Hf2Cu2Ga3 (space group Cmcm) by r²SCAN => plasma frequency 3.10 eV, rms Fermi velocity 5.23 ×10⁵ m/s, resistivity times mean free path 28.4 ×10⁻¹⁶ Ω m², lowest plasma frequency 2.43 eV, highest plasma frequency 3.93 eV, resistivity times mean free path along best axis 18.5 ×10⁻¹⁶ Ω m²
Fe2Ru2Ir5 (space group #12) by r²SCAN => plasma frequency 3.66 eV, rms Fermi velocity 3.01 ×10⁵ m/s, resistivity times mean free path 12.1 ×10⁻¹⁶ Ω m², lowest plasma frequency 3.12 eV, highest plasma frequency 4.08 eV, resistivity times mean free path along best axis 9.73 ×10⁻¹⁶ Ω m²
VFePd6 (space group P4/mmm) by r²SCAN => plasma frequency 3.45 eV, rms Fermi velocity 3.23 ×10⁵ m/s, resistivity times mean free path 15.5 ×10⁻¹⁶ Ω m², lowest plasma frequency 2.08 eV, highest plasma frequency 3.96 eV, resistivity times mean free path along best axis 12.0 ×10⁻¹⁶ Ω m²
Ba3SrCa4 (space group Pmn21) by r²SCAN => plasma frequency 0.99 eV, rms Fermi velocity 2.37 ×10⁵ m/s, resistivity times mean free path 134 ×10⁻¹⁶ Ω m², lowest plasma frequency 0.70 eV, highest plasma frequency 1.35 eV, resistivity times mean free path along best axis 80.2 ×10⁻¹⁶ Ω m²
LaIrCuGe2 (space group #119) by r²SCAN => plasma frequency 4.29 eV, rms Fermi velocity 4.82 ×10⁵ m/s, resistivity times mean free path 15.1 ×10⁻¹⁶ Ω m², lowest plasma frequency 3.61 eV, highest plasma frequency 5.40 eV, resistivity times mean free path along best axis 10.7 ×10⁻¹⁶ Ω m²
V3Mn4Co (space group #123) by r²SCAN => plasma frequency 3.33 eV, rms Fermi velocity 3.26 ×10⁵ m/s, resistivity times mean free path 16.9 ×10⁻¹⁶ Ω m², lowest plasma frequency 3.23 eV, highest plasma frequency 3.37 eV, resistivity times mean free path along best axis 15.9 ×10⁻¹⁶ Ω m²
InSn2Se4 (space group #122) by r2SCAN+rVV10 => plasma frequency 2.67 eV, rms Fermi velocity 5.59 ×10⁵ m/s, resistivity times mean free path 40.3 ×10⁻¹⁶ Ω m², lowest plasma frequency 2.26 eV, highest plasma frequency 2.86 eV, resistivity times mean free path along best axis 36.7 ×10⁻¹⁶ Ω m²
Sr8Rh3IrO16 (space group #82) by r²SCAN => plasma frequency 1.60 eV, rms Fermi velocity 1.95 ×10⁵ m/s, resistivity times mean free path 42.5 ×10⁻¹⁶ Ω m², lowest plasma frequency 0.12 eV, highest plasma frequency 1.95 eV, resistivity times mean free path along best axis 28.4 ×10⁻¹⁶ Ω m²